Y4RhTe2Se (P2/m) by r2SCAN+rVV10 -> tellurium 5p occupation number per atom 4.6, occupied Te 5p band center relative to the Fermi level -3.83 eV, selenium 4p occupation number per atom 4.6, occupied Se 4p band center relative to the Fermi level -4.81 eV
Sr2Pt4In3 (Cmce) by r2SCAN meta-GGA -> platinum 5d occupation number per atom 9.2, occupied Pt 5d band center relative to the Fermi level -3.07 eV, indium 5s occupation number per atom 1.3, occupied In 5s band center relative to the Fermi level -6.09 eV, indium 5p occupation number per atom 2.3, occupied In 5p band center relative to the Fermi level -3.24 eV
Hf(HPO3)2 (P-3m1) by r2SCAN+rVV10 -> oxygen 2p occupation number per atom 5.0, DOS-weighted average of E − E_VBM over occupied O 2p states -2.76 eV
AgPtAsS2 (Cmc21) by r2SCAN meta-GGA -> arsenic 4p occupation number per atom 3.2, DOS-weighted average of E − E_VBM over occupied As 4p states -4.84 eV, sulfur 3p occupation number per atom 4.6, DOS-weighted average of E − E_VBM over occupied S 3p states -3.74 eV
PdIn6 (P4/mmm) by r2SCAN meta-GGA -> palladium 4d occupation number per atom 9.3, occupied Pd 4d band center relative to the Fermi level -3.47 eV, indium 5s occupation number per atom 1.2, occupied In 5s band center relative to the Fermi level -4.88 eV, indium 5p occupation number per atom 1.8, occupied In 5p band center relative to the Fermi level -3.54 eV
CaIrGeSi2 (I4mm) by r2SCAN meta-GGA -> iridium 5d occupation number per atom 8.2, occupied Ir 5d band center relative to the Fermi level -3.61 eV, germanium 4s occupation number per atom 1.5, occupied Ge 4s band center relative to the Fermi level -8.77 eV, germanium 4p occupation number per atom 3.1, occupied Ge 4p band center relative to the Fermi level -3.51 eV
Sr2Ti2SbAsOF2 (I4mm) by r2SCAN meta-GGA -> arsenic 4s occupation number per atom 1.7, DOS-weighted average of E − E_VBM over occupied As 4s states -10.81 eV, arsenic 4p occupation number per atom 4.3, DOS-weighted average of E − E_VBM over occupied As 4p states -2.56 eV, oxygen 2p occupation number per atom 4.9, DOS-weighted average of E − E_VBM over occupied O 2p states -6.10 eV
La3MgIn2 (P4/mmm) by r2SCAN meta-GGA -> indium 5p occupation number per atom 2.0, occupied In 5p band center relative to the Fermi level -1.36 eV
MnAl (P4/nmm) by r2SCAN meta-GGA -> manganese 3d occupation number per atom 5.8, occupied Mn 3d band center relative to the Fermi level -2.69 eV, aluminum 3p occupation number per atom 2.4, occupied Al 3p band center relative to the Fermi level -3.96 eV
BaSrOTe (Cmcm) by r2SCAN+rVV10 -> barium 5p occupation number per atom 5.9, DOS-weighted average of E − E_VBM over occupied Ba 5p states -12.00 eV, oxygen 2p occupation number per atom 5.4, DOS-weighted average of E − E_VBM over occupied O 2p states -1.40 eV, tellurium 5s occupation number per atom 1.8, DOS-weighted average of E − E_VBM over occupied Te 5s states -9.66 eV
Ta2FeCoIr2Zn2 (P-4m2) by r2SCAN meta-GGA -> tantalum 5d occupation number per atom 4.1, occupied Ta 5d band center relative to the Fermi level -3.16 eV, iron 3d occupation number per atom 6.9, occupied Fe 3d band center relative to the Fermi level -1.95 eV, cobalt 3d occupation number per atom 7.9, occupied Co 3d band center relative to the Fermi level -2.19 eV
In12Ga3Sn (Pmmm) by r2SCAN meta-GGA -> indium 5s occupation number per atom 1.3, occupied In 5s band center relative to the Fermi level -4.54 eV, indium 5p occupation number per atom 1.7, occupied In 5p band center relative to the Fermi level -3.81 eV, gallium 4s occupation number per atom 1.4, occupied Ga 4s band center relative to the Fermi level -4.94 eV
RbKCl2F2 (I4mm) by r2SCAN meta-GGA -> rubidium 4p occupation number per atom 6.0, DOS-weighted average of E − E_VBM over occupied Rb 4p states -7.71 eV, potassium 3p occupation number per atom 6.0, DOS-weighted average of E − E_VBM over occupied K 3p states -10.71 eV, chlorine 3p occupation number per atom 4.9, DOS-weighted average of E − E_VBM over occupied Cl 3p states -2.15 eV
HfCuGa (P-6m2) by r2SCAN meta-GGA -> hafnium 5d occupation number per atom 3.1, occupied Hf 5d band center relative to the Fermi level -2.39 eV, copper 3d occupation number per atom 9.6, occupied Cu 3d band center relative to the Fermi level -3.61 eV, gallium 4s occupation number per atom 1.1, occupied Ga 4s band center relative to the Fermi level -7.07 eV
NbFeIrPt (I-4m2) by r2SCAN meta-GGA -> niobium 4d occupation number per atom 4.2, occupied Nb 4d band center relative to the Fermi level -3.20 eV, iron 3d occupation number per atom 6.6, occupied Fe 3d band center relative to the Fermi level -2.97 eV, iridium 5d occupation number per atom 8.0, occupied Ir 5d band center relative to the Fermi level -3.23 eV
Rb4As3 (Cmcm) by r2SCAN+rVV10 -> rubidium 4p occupation number per atom 6.0, DOS-weighted average of E − E_VBM over occupied Rb 4p states -12.30 eV, arsenic 4s occupation number per atom 1.7, DOS-weighted average of E − E_VBM over occupied As 4s states -9.95 eV, arsenic 4p occupation number per atom 4.1, DOS-weighted average of E − E_VBM over occupied As 4p states -1.85 eV
LiCeP4O12 (C2/c) by r2SCAN+U -> cerium 5d occupation number per atom 1.0, DOS-weighted average of E − E_VBM over occupied Ce 5d states -6.09 eV, cerium 4f occupation number per atom 1.2, DOS-weighted average of E − E_VBM over occupied Ce 4f states -0.21 eV, phosphorus 3p occupation number per atom 1.0, DOS-weighted average of E − E_VBM over occupied P 3p states -7.70 eV
Tl2PaSn2S6 (C2/m) by r2SCAN+rVV10 -> thallium 6s occupation number per atom 1.9, occupied Tl 6s band center relative to the Fermi level -4.66 eV, thallium 6p occupation number per atom 0.9, protactinium 6d occupation number per atom 2.8, protactinium 5f occupation number per atom 1.6, occupied Pa 5f band center relative to the Fermi level -1.92 eV
ZrNi2Ga3 (P6/mmm) by r2SCAN meta-GGA -> gallium 4p occupation number per atom 2.5, occupied Ga 4p band center relative to the Fermi level -4.25 eV
CaMg14ZnO16 (P4/mmm) by r2SCAN meta-GGA -> zinc 3d occupation number per atom 9.9, DOS-weighted average of E − E_VBM over occupied Zn 3d states -4.50 eV, oxygen 2p occupation number per atom 5.5, DOS-weighted average of E − E_VBM over occupied O 2p states -2.31 eV
Ba3Au2Ge2 (Immm) by r2SCAN meta-GGA -> barium 5p occupation number per atom 6.0, occupied Ba 5p band center relative to the Fermi level -13.88 eV, gold 5d occupation number per atom 9.8, occupied Au 5d band center relative to the Fermi level -4.35 eV, germanium 4s occupation number per atom 1.6, occupied Ge 4s band center relative to the Fermi level -7.99 eV
Cd(CH4N2S)2(SCN)2 (P-1) by r2SCAN+rVV10 -> cadmium 4d occupation number per atom 10, DOS-weighted average of E − E_VBM over occupied Cd 4d states -7.16 eV, carbon 2p occupation number per atom 2.0, DOS-weighted average of E − E_VBM over occupied C 2p states -4.72 eV, nitrogen 2p occupation number per atom 4.0, DOS-weighted average of E − E_VBM over occupied N 2p states -4.99 eV
TaNb3Mo (P-1) by r2SCAN meta-GGA -> tantalum 5d occupation number per atom 3.9, occupied Ta 5d band center relative to the Fermi level -1.83 eV, niobium 4d occupation number per atom 4.2, occupied Nb 4d band center relative to the Fermi level -1.81 eV, molybdenum 4d occupation number per atom 5.3, occupied Mo 4d band center relative to the Fermi level -1.94 eV
BaPtZn2 (R3m) by r2SCAN meta-GGA -> barium 5p occupation number per atom 6.0, occupied Ba 5p band center relative to the Fermi level -14.15 eV, platinum 5d occupation number per atom 9.4, occupied Pt 5d band center relative to the Fermi level -3.23 eV, zinc 3d occupation number per atom 10, occupied Zn 3d band center relative to the Fermi level -7.50 eV